Computed values

Crystal & Symmetry & Theory & avg. distance from Li to its 6 NNs [angstrom] \\
\hline
CaLiHSiO$_{4}$ & P2$_{1}$, no. 4 & DFT (PBEsol) & 2.262 \\